formula  symmetry  functional  result
Nb5Ru6Au  Immm  r²SCAN  unscreened Drude plasma energy 2.65 eV; unscreened plasma energy (minimum over polarisation directions) 2.45 eV; lowest plasmon frequency 13.46 eV; solar absorptivity of the opaque material 39 %; luminous transmittance T_lum for a 10 nm thin film 10 %; hyperbolic spectral bandwidth Δ(ħω) 0.00 eV
Th5AsS4  Immm  r²SCAN  unscreened Drude plasma energy 5.06 eV; unscreened plasma energy (minimum over polarisation directions) 4.98 eV; lowest plasmon frequency 13.37 eV; −Re(ε)/Im(ε) at a wavelength of 633 nm 1.7; solar absorptivity of the opaque material 32 %; luminous transmittance T_lum for a 10 nm thin film 62 %